Q: What does r2SCAN give for a neutral O vacancy in (H3O)LiSO4 [Pna21]?
A: The change in net magnetic moment per vacancy is 0.00 μ_B.